DFT results

Zr migration in bulk Rh
functional: RPBE
remark: the same calculation in r2SCAN missed its lab check
activation energy for migration of the Zr–vacancy pair on Rh sites: 1.67 eV